Computed values

PBEsol gives Y replacing Ba (YBa) (site 3 of 4) in In3Ba7O2 [P2/m] (substituted fraction x = 1/14) a density of states N(E) averaged over approximately EF ± 0.4 eV of 0.525 states/eV per atom.

optB88-vdW gives W replacing Au (WAu) (next to 9 Au and 3 Sn) in SnAu5 [R32] (substituted fraction x = 1/20) a density of states N(E) averaged over approximately EF ± 0.4 eV of 0.386 states/eV per atom.

r2SCAN predicts that Mg4Ca8Sr [C2/m] has a density of states N(E) averaged over approximately EF ± 0.4 eV of 0.931 states/eV per atom.

r2SCAN gives Pb replacing Sn (PbSn) (site 4 of 4) in Sn4Cu3Ag9 [Pm] (substituted fraction x = 1/8) (remark: doubtful) a density of states N(E) averaged over approximately EF ± 0.4 eV of 0.280 states/eV per atom.

optPBE-vdW gives a neutral N vacancy (next to 1 Cu) in La3CuN3 [P4/mmm] (28-atom cell) a density of states N(E) averaged over approximately EF ± 0.4 eV of 0.304 states/eV per atom.

HSEsol predicts that a neutral Bi monovacancy (VBi) (site 1 of 3) in Bi4RhLa2 [P-4m2] (28-atom host supercell) has a density of states N(E) averaged over approximately EF ± 0.4 eV of 0.502 states/eV per atom.

r2SCAN gives neutral antisite Hf on the Co sublattice (HfCo) in CoMoTiHf [F-43m] (32-atom host supercell) a density of states N(E) averaged over approximately EF ± 0.4 eV of 0.641 states/eV per atom.

rev-vdW-DF2 gives a neutral Ir monovacancy (VIr) (next to 2 Ga and 10 Ir) in GaIr2 [P2/m] (24-atom host supercell) a density of states N(E) averaged over approximately EF ± 0.4 eV of 0.639 states/eV per atom.

HISS gives Te replacing S (TeS) (next to 2 Cu and 2 Ge) in copper germanium sulphide [Imm2] (substituted fraction x = 1/15) a density of states N(E) averaged over approximately EF ± 0.4 eV of 0.002 states/eV per atom.

HSE06 predicts that neutral antisite Si on the Ge sublattice (SiGe) (next to 2 Ge and 2 Si) in Ge4SiC [I-4m2] (30-atom host supercell) has a density of states N(E) averaged over approximately EF ± 0.4 eV of 0.022 states/eV per atom.

r2SCAN gives Sr replacing Ca (SrCa) (site 2 of 3) in Zn4AuCa5 [P4/mmm] (Sr doping level: 10%) a density of states N(E) averaged over approximately EF ± 0.4 eV of 0.653 states/eV per atom.

r2SCAN predicts that a neutral Ag monovacancy (VAg) (5-fold site) in In4Ag3Ba [P4/mmm] (32-atom host supercell) has a density of states N(E) averaged over approximately EF ± 0.4 eV of 0.414 states/eV per atom.